We ran WC on Li2 O4 Rh1 Sc1 (space group P2/m) (remark: doubtful: it includes the strain energy of another functional's geometry) and found that its formation energy is -2.18 eV/atom. When Hf1 S4 Sn1 (space group R3m) is calculated with r2SCAN+D3(BJ), the formation energy is -0.97 eV/atom. When Ag2 B2 S3 Se1 (space group C2) is calculated with TPSS, the formation energy is -0.16 eV/atom. We ran r2SCAN+rVV10 on Au1 Ca2 Ni2 (space group Immm) and found that its formation energy is -0.32 eV/atom. We ran MS2 on Cs2ScInI4Br2 (space group P-1) (remark: doubtful: it includes the strain energy of another functional's geometry) and found that its formation energy is -1.51 eV/atom. When Zr4STe7 (space group P3m1) is calculated with DFT-LDA (remark: doubtful: it includes the strain energy of another functional's geometry), the formation energy is -0.82 eV/atom. We ran SCAN+rVV10 on Cd2Hg2ZnTe5 (space group R3m) (remark: doubtful: it includes the strain energy of another functional's geometry) and found that its formation energy is -0.30 eV/atom. We ran r2SCAN+D3(BJ) on ordered In0.2Ga0.8As (space group R3m) (remark: doubtful: it includes the strain energy of another functional's geometry) and found that its formation energy is -0.41 eV/atom. When Nb1 Ni2 (space group Cmcm) is calculated with r2SCAN+rVV10, the formation energy is -0.23 eV/atom. We ran DFT-LDA on MoNiCu (space group P-6m2) and found that its formation energy is 0.00 eV/atom. We ran HSE06 hybrid DFT on Ag1 Cs1 Mg1 Se2 (space group Cmme) and found that its formation energy is -1.10 eV/atom. When As2 Ga4 P1 Sb1 (space group R3m) is calculated with MS0, the formation energy is -0.28 eV/atom.